DFT results

Within r2SCAN+rVV10 with HSE06 band edges, P4/mmm NbRu(101) on Cmcm BaZnOS(110) (remark: this method failed a lab check: a barrier's change between two metals on one substrate) is found to have an electron barrier of 1.49 eV and a hole barrier of 1.89 eV. Within r2SCAN+rVV10 with HSE06 band edges, NbRh3(111) on rhombohedral Al2O3(0001) (remark: this method failed a lab check: a barrier's change between two metals on one substrate) is found to have an electron barrier of 4.06 eV and a hole barrier of 4.14 eV. Within r2SCAN+rVV10, the TiB2(0001)/Mo2GaC(0001) interface is found to have a work of separation of 6.89 J/m², a shortest distance across of 2.40 Å and a contact potential of 1.46 eV. Pd(001) deposited on TaSi2(10−11) was studied in r2SCAN+rVV10, where its spacing equals 0.73 Å. Within r2SCAN+rVV10 with HSE06 band edges, the PbTi3O7(001)/BeTe(111)B interface is found to have a valence offset (film less substrate) of -2.72 eV and a conduction offset (film less substrate) of -1.82 eV. Within r2SCAN+rVV10 with HSE06 band edges, the La2O2S(01-11)/La2SiO5(10-1) interface is found to have a valence offset (film less substrate) of 1.04 eV and a conduction offset (film less substrate) of -1.12 eV. Within r2SCAN+rVV10 with HSE06 band edges, the MoSe2(0001)/SnF4(001) interface is found to have a valence offset (film less substrate) of 5.19 eV and a conduction offset (film less substrate) of 1.04 eV. the Au5Sn/ZnO(000-1) interface was studied in r²SCAN, where its interface energy equals 0.49 J/m². the Hf5Si3/SiGe(110) interface was studied in r²SCAN, where its interface energy equals 0.83 J/m². Within r2SCAN+rVV10, the Nb3Si2(111)/Sb2Te3(0001) interface (remark: this method failed a lab check: work of separation) is found to have a work of separation of 2.03 J/m². the TaB/O-terminated diamond(100) interface was studied in r²SCAN, where its interface energy equals -3.10 J/m². Within r2SCAN+rVV10, P42/mnm MoO2(100) on I-42d CuGaS2(103) is found to have a shortest distance across of 1.88 Å and an interface dipole of 0.36 eV. Pd(001) deposited on SrO(001) was studied in r2SCAN+rVV10 with HSE06 band edges, where its electron barrier equals 2.66 eV. In experiments on Ni on SiO2 (amorphous), the Schottky barrier for electrons is 3.7 eV (film, photoresponse). Ni(111) on SiO2(100) (rutile structure) was studied in r2SCAN+rVV10 with HSE06 band edges, where its electron barrier equals 3.61 eV. Within r2SCAN+rVV10 with HSE06 band edges, the RbMnF3(111)/Mg3Nb6O11(0001) interface is found to have a valence offset (film less substrate) of -4.45 eV and a conduction offset (film less substrate) of -0.14 eV. Within r²SCAN, the ScB12/ZnO(000-1) interface is found to have an interface energy of -1.58 J/m². Within r2SCAN+rVV10 with HSE06 band edges, HfSi2(010) on trigonal GeO2(10-11) (remark: this method failed a lab check: a barrier's change between two metals on one substrate) is found to have an electron barrier of 0.43 eV and a hole barrier of 5.00 eV. Within r²SCAN, a Ga0.9Ge0.1O1.55/Si stack (remark: a learned potential made the glass; this method failed its lab check) is found to have an insulator density of 4.812 g/cm³ and an insulator's optical permittivity of 3.270. Within r²SCAN, Mn in the Ir matrix (T = 850 K) is found to have a free energy of segregation to grain boundaries of -0.116 eV, a segregation energy at the deepest site of -0.207 eV and a volume added per dissolved atom of -0.903 Å³. Within a dielectric-dependent hybrid+SOC, NaTaO3/Ba0.5Pb0.5TiO3 on NaTaO3(001) (remark: this method failed a lab check: barrier for electrons) is found to have an electron barrier from the first layer into the second of -0.600 eV. Pm-3m HoMg(100) on Fm-3m Ca(100) was studied in r2SCAN+rVV10, where its work of separation equals 1.37 J/m², its shortest distance across equals 3.54 Å and its contact potential equals 0.19 eV. Within r2SCAN+rVV10, C2/m Hf2Te(001) on Fm-3m CoSi2(111) is found to have a work of separation of 1.62 J/m², a shortest distance across of 2.62 Å and a contact potential of -1.79 eV. Within r2SCAN+rVV10, the Sn(101)/monoclinic ZrO2(110) interface is found to have a shortest distance across of 2.15 Å and an interface dipole of 1.29 eV. TiAl(001) on CaHBr(001) was studied in r2SCAN+rVV10 with HSE06 band edges (remark: this method failed a lab check: a barrier's change between two metals on one substrate), where its electron barrier equals 0.60 eV and its hole barrier equals 4.55 eV.